Simulation summary

NF3 adsorbed on Si(110), with one H on each top Si atom, coverage 0.80 per nm², reacted: split into NHF2 (with H from the surface, unbound) and F (on Si), 1 F-N bond opened
functional: HSE06-D3//r²SCAN+rVV10
remark: not checked against measurements; other products may be lower
reactive chemisorption energy, gas-phase reference (negative = exothermic): -3.28 eV

SiH2Cl2 on a GaN(0001) slab with 75% as many F as top Ga atoms, coverage 0.95 per nm², reacted: split into SiH2Cl (on F and Ga) and Cl (on Ga), 1 Si-Cl bond opened
functional: RPBE-D3//r²SCAN+rVV10
remark: not checked against measurements; the slab has an unscreened polarization field; other products may be lower
reactive chemisorption energy, gas-phase reference (negative = exothermic): -1.30 eV

HBr adsorbed on the hydroxylated monoclinic ZrO2 (001) surface (7.5 bridging OH/nm²), coverage 0.93 per nm², reacted: split into Br (on Zr) and H (on O), 1 Br-H bond opened
functional: rev-vdW-DF2//r²SCAN+rVV10
remark: not checked against measurements; other products may be lower
reactive chemisorption energy, gas-phase reference (negative = exothermic): -1.37 eV

SiH3Cl on clean monoclinic HfO2(-111), coverage 0.76 per nm², reacted: split into SiH3 (on O) and Cl (on Hf), 1 Si-Cl bond opened
functional: rev-vdW-DF2//r²SCAN+rVV10
remark: not checked against measurements; other products may be lower
reactive chemisorption energy, gas-phase reference (negative = exothermic): -2.04 eV

octafluorocyclobutane adsorbed on bare β-Si3N4(0001), coverage 0.67 per nm², reacted: split into C4F5 (on N and Si) and 3 × F (on Si), 3 C-F bonds opened
functional: r²SCAN+rVV10
remark: not checked against measurements; the surface is metastable, as it has a lower form; other products may be lower
reactive chemisorption energy, gas-phase reference (negative = exothermic): -7.65 eV

SiH(NMe2)3 adsorbed on W(110), with half a layer of O in threefold hollows (2×1), coverage 0.88 per nm², reacted: split into SiC6H18N3 (on O) and H (on W), 1 Si-H bond opened
functional: rev-vdW-DF2
remark: not checked against measurements; other products may be lower
reactive chemisorption energy, gas-phase reference (negative = exothermic): -1.64 eV

Ti(NMe2)4 adsorbed on fluorinated rutile SnO2(110), with 4.7 terminal F and 4.7 bridging F per nm², coverage 0.78 per nm², reacted: its Ti on 2 F, rearranged, and in the adsorbate 1 Ti-N bond opened and 1 N-N bond formed
functional: rev-vdW-DF2//r²SCAN+rVV10
remark: not checked against measurements; electrons probably enter the slab's conduction band, so it's sensitive to the cell and method; depends on the slab's thickness; other products may be lower
reactive chemisorption energy, gas-phase reference (negative = exothermic): -3.20 eV

SiMe3Cl adsorbed on fluorinated bixbyite Y2O3(111), with 9.3 F per nm², coverage 0.52 per nm², reacted: split into SiC3H9 (on O) and Cl (on Y), 1 Si-Cl bond opened
functional: RPBE-D3//r²SCAN+rVV10
remark: not checked against measurements; one of several forms of this termination; other products may be lower
reactive chemisorption energy, gas-phase reference (negative = exothermic): -1.34 eV